{"compound": "SrYSi4N7", "space_group": "P6_3mc", "method": "G0W0@r2SCAN", "electrons' onset of fast impact ionisation by G0W0 [eV]": 9.17, "theoretical band gap by G0W0, as the ionisation rates use it [eV]": 4.80, "holes' onset of fast impact ionisation by G0W0 [eV]": 14.4, "lifetime of electrons 15 eV above the conduction bottom by G0W0 [fs]": 1.13}
{"compound": "Rb2As3", "space_group": "Fmmm", "method": "phonons at Γ and the response to a field (r2SCAN+rVV10)", "static permittivity, as AMSET was given it": 7.7, "polar phonon's effective energy [meV]": 13}
{"compound": "CaPdGa (201)", "space_group": "Pnma", "method": "r²SCAN", "work function [eV]": 3.22}
{"compound": "SrSi4O9", "space_group": "P321", "system": "(11-21) surface", "method": "r²SCAN", "surface energy [J/m²]": 1.11}
{"compound": "La4O", "space_group": "Pm-3m", "system": "(100) surface", "method": "r2SCAN+rVV10", "surface energy [J/m²]": 0.82}
{"compound": "Sr3UN4", "space_group": "Fmm2", "method": "r²SCAN", "net magnetic moment [μB per atom]": 0.00}
{"compound": "Co2V2O7", "space_group": "P2_1/c", "method": "Boltzmann equation in r2SCAN+U", "share of the lattice thermal conductivity that is tunnelling between modes at 300 K by the Boltzmann equation in r2SCAN+U [%]": 9.57, "mean width of the phonons, as a share of their frequency, at 300 K by the Boltzmann equation in r2SCAN+U [%]": 1.93}
{"compound": "Ca3Al3NbSi2O14", "space_group": "P321", "method": "HSE06", "net magnetic moment [μB per atom]": 0.00}
{"compound": "CsAg3Te2", "space_group": "C2/m", "system": "(111) surface", "method": "r2SCAN+rVV10", "surface energy [J/m²]": 0.37}
{"compound": "Ta4MoMn", "space_group": "P4/mmm", "system": "gap: HSE06", "method": "r2SCAN, with independent particles", "thickness for an optical density of 3 at 193 nm [nm]": 35, "film's refractive index n at 193 nm": 1.60, "film's extinction coefficient k at 193 nm": 3.04}
{"compound": "In4SbAs3", "space_group": "P-43m", "system": "temperature: 300", "method": "Boltzmann equation in the hybrid HSE06", "mean lattice thermal conductivity at 300 K by the Boltzmann equation in HSE06 [W/(m K)]": 17.09, "lattice thermal conductivity in its worst direction at 300 K by the Boltzmann equation in HSE06 [W/(m K)]": 17.09, "ratio of the best direction's lattice thermal conductivity to the worst's at 300 K by the Boltzmann equation in HSE06": 1.00, "mean width of the phonons, as a share of their frequency, at 300 K by the Boltzmann equation in HSE06 [%]": 1.04, "share of the lattice thermal conductivity that is tunnelling between modes at 300 K by the Boltzmann equation in HSE06 [%]": 0.96}
{"compound": "Pb15TiO17", "space_group": "I4mm", "method": "r²SCAN", "theoretical band gap [eV]": 2.09}